First-principles data

We ran r²SCAN+U on Fr3UBr6 in P21/c, monoclinic and found that its energy above hull is 0.0 meV/atom and its density is 4.78 g/cm³.